Calculated properties

PbTe (space group Fm-3m), cleavage on the (110) plane, with a stepped cut in a cell of 6.54 × 9.24 Å by PBEsol on rescaled r2SCAN geometries (remark: not checked against measurements) -> relaxed work of separation (both faces together, for the lowest structure found in r2SCAN) 0.684 J/m²
the aqueous equilibrium [VO2(H2O)4]⁺ + C2H2O4 ⇌ [VO(C2HO4)(OH)(H2O)2]⁺ + 2 H2O, ligand, in any protonation state: oxalate by DLPNO-CCSD(T)/CBS//B3LYP-D4 plus ωB97M-V/SMD solvation with no outer waters (remark: not checked against measurements, and ωB97M-V/SMD's mean absolute error on binding constants is 8.1 log units) -> log10 of the equilibrium constant at 25 °C -6.3
the first intermediate in the aqueous cleavage of the Zr-O bond of Zr(OH)3-OSi(OH)3 (a cluster model of a silicate of Zr) by HCl, 3 further explicit waters, etchant at 1 mol/L, its parts already together, a path on which the metal first binds the new group; at this point: with the bond whole and a new group other than water on the metal by ωB97M-V/SMD//B3LYP-D4 -> Zr-O Wiberg bond order (bond to the leaving group) 0.72, intrinsic atomic orbital charge on the central Zr 1.62 e, intrinsic atomic orbital charge on the leaving O -0.95 e, Zr-Cl Wiberg bond order (new bond) 0.58
amorphous oxide with a metal composition of In:Ga:Zn = 1:3:2, O atom (neighbours Ga at 1.85 Å (which has 4 O), In at 2.14 Å (4 O), Zn at 2.14 Å (4 O), Zn at 2.16 Å (5 O); 2.4 Å from the defect) at an O vacancy (charge +2; the missing O was bonded to 1 In, 1 Ga and 2 Zn; nearest metals In at 2.4 Å, Zn at 2.5 Å, Zn at 2.8 Å, Ga at 3.0 Å and Ga at 3.3 Å) by r2SCAN with half a core hole (remark: such values missed their lab check; a learned potential made the glass) -> shift of the onset of the O K-edge absorption (relative to the same atom without the defect) -0.04 eV, shift of the centroid of the O K-edge absorption (relative to the same atom without the defect) -0.13 eV
solid phase of Mo2Cl10, molecular crystal, space group C2/m, 3 formula units per primitive cell by r2SCAN+rVV10//rev-vdW-DF2 (remark: the same calculation in rev-vdW-DF2 missed its lab check on differences between like compounds; melting and decomposition are ignored; the crystal's vibrations may need more k-points; the crystal's electronic state is unsure) -> log10 of the vapor pressure in Pa (25 °C) -1.1, log10 of the vapor pressure in Pa (50 °C) 0.2, log10 of the vapor pressure in Pa (100 °C) 2.2, log10 of the vapor pressure in Pa (150 °C) 3.7, sublimation temperature at a vapor pressure of 1 Torr 372 K
aqueous cleavage of the B-N bond of B(OH)2-NHB(NH2)2 (a cluster model of boron nitride) by acid hydrolysis with H3O⁺, 3 further explicit waters, etchant at 1 mol/L, associative path by DLPNO-CCSD(T)/CBS//B3LYP-D4 plus ωB97M-V/SMD solvation (remark: this method missed its lab check) -> Gibbs energy barrier at 25 °C (largest rise from the reactants or any minimum reached first) 48.6 kJ/mol, log10 of the Eyring rate per bond in s⁻¹ (25 °C, 1 mol/L of etchant) 4.3
orthorhombic La3Ni3Zn (space group Cmcm), r2SCAN structure, axes a < b < c by LAK + Boltzmann transport with a constant relaxation time (remark: the same calculation in r2SCAN missed its lab check on Hall coefficients for a constant mean free path; a component's sign depends on the scattering that is assumed) -> ordinary weak-field Hall coefficient at 295 K (negative if electron-like) (field along a) -5.30 ×10⁻¹⁰ m³/C, ordinary weak-field Hall coefficient at 295 K (negative if electron-like) (field along b) -1.39 ×10⁻¹⁰ m³/C, ordinary weak-field Hall coefficient at 295 K (negative if electron-like) (field along c) -2.88 ×10⁻¹⁰ m³/C, ordinary weak-field Hall coefficient at 295 K (negative if electron-like) (averaged over directions) -3.19 ×10⁻¹⁰ m³/C
WO3 (space group P21/c), P on W's site by HSE06 -> distance from the P atom to its nearest neighbour, O (charge -1) 1.51 Å, displacement of the P atom from the lattice site (charge -1) 0.51 Å